formula, space group, system, theory, remark, result, expt.
M'-LuTaO4, P2/c, at 5 GPa, PBE, -, calculated electronic band gap 4.0 eV, -
ordered PtGe0.5Si0.5, "P2_1/m, monoclinic", +2.25% [010]/[001] shear strain, PBE, -, density of states N(E) averaged over approximately E_F ± 0.2 eV 0.268 states/eV per atom; energy relative to the unstrained structure 1.868 meV atom⁻¹; shear component of the stress tensor 1.635 GPa, -
IrO2, P42/mnm, -, PBEsol, without LO-TO splitting, maximum zone-center phonon frequency (no LO-TO splitting) 758 1/cm, "highest zone-centre phonon 752 cm⁻¹ (rutile, A1g, highest of Raman-active modes only, Raman scattering)"
Ba3CrNiO6 (barium chromium nickel oxide), "R-3c, rhombohedral", -, PBE+U, -, max. atomic spin moment m_s 2.060 μB, -